First-principles data

We ran r2SCAN+rVV10 on PbRu15C64O64 in C2/m and found that its net magnetic moment is 0.00 μB per atom.

When NiZnGa<sub>4</sub> in #140 is calculated with r2SCAN+rVV10, the net magnetic moment is 0.00 μB per atom.

We ran r2SCAN on Hf2ZrN4 in Fd-3m and found that its net magnetic moment is 0.00 μB per atom.

We ran r2SCAN on La7Ag8ZrO16 in Cm (remark: the magnetic order is undecided) and found that its net magnetic moment is 0.03 μB per atom.

When HfTeSe in #11 is calculated with r2SCAN+rVV10, the net magnetic moment is 0.00 μB per atom.

When CaZnTeS in R3m is calculated with r2SCAN+rVV10, the net magnetic moment is 0.00 μB per atom.

We ran r2SCAN on Na<sub>4</sub>SnSe<sub>4</sub> in #114 and found that its net magnetic moment is 0.00 μB per atom.

We ran r2SCAN on TiNi<sub>2</sub>B<sub>4</sub> in #71 and found that its net magnetic moment is 0.00 μB per atom.

When NbGeAs in #129 is calculated with r2SCAN, the net magnetic moment is 0.00 μB per atom.

We ran r2SCAN+U on BaMn(CO<sub>3</sub>)F<sub>2</sub> in #176 and found that its net magnetic moment is 0.00 μB per atom.

When RuRh<sub>16</sub>Pt<sub>7</sub> in #8 is calculated with r2SCAN, the net magnetic moment is 0.00 μB per atom.

When CoCd<sub>15</sub>Sn<sub>16</sub>As<sub>24</sub>P<sub>8</sub> in #1 is calculated with r2SCAN+rVV10, the net magnetic moment is 0.00 μB per atom.